Crystal, Space group, Case, Method, Remark, Isotropic hyperfine parameter a for ²⁷Al [MHz], ²⁷Al anisotropic hyperfine constant b (A∥ = a + 2b) [MHz]
alpha-Al2O3, R-3c, "Cd on Al's site, charge +1, spin 1, about C3 symmetry, nucleus: Al with 6 O at 1.82 to 1.96 Å, 1.9 Å from the atom with the most spin, mean of 3 alike", HSE06 hybrid DFT, the isotropic part lacks core polarization, -6.22, -0.26
wurtzite AlN, P63mc, "Ir on Al's site, charge +1, spin 1/2, about C1 symmetry, nucleus: Al with 4 N at 1.87 to 1.92 Å, 3.17 Å from the atom with the most spin", DD-PBE0 on HSE06 geometries, the isotropic part lacks core polarization, 19.5, 1.27